Calculated properties

At the r2SCAN level, the B5CN4 (011) surface (Pmma) shows a γ_surf of 2.7 J/m². At the r2SCAN+rVV10 level, the Nb3W2Si3C (21-30) surface (P6_3/mcm) shows a γ_surf of 2.7 J/m². According to r2SCAN, the ZrTi5N5 (10-1) surface (Cm) has a γ_surf of 1.7 J/m². According to r2SCAN, the TaCo (01-15) surface (R-3m) has a γ_surf of 3.0 J/m². According to r2SCAN, the SrLaMgTaO6 (110) surface (Pc) has a γ_surf of 1.4 J/m². At the r2SCAN level, the YZrRe3Os (0001) surface (R3m) shows a γ_surf of 2.5 J/m². At the r2SCAN level, the Tb2CdS4 (101) surface (Pnma) shows a γ_surf of 0.7 J/m². At the r2SCAN+rVV10 level, the TiZnGa2 (212) surface (P4/mmm) shows a γ_surf of 1.7 J/m². At the r2SCAN level, the hexagonal C40 TiSi2 (0001) surface shows a γ_surf of 1.9 J/m². At the r2SCAN level, the Hf7OsO16 (001) surface (P1) (remark: may be polar) shows a γ_surf of 1.5 J/m². According to r2SCAN, the Zr3In (111) surface (Pm-3n) has a γ_surf of 1.7 J/m². According to r2SCAN, the Co3Be2Si (10-12) surface (P-3m1) (no spin) has a γ_surf of 2.9 J/m².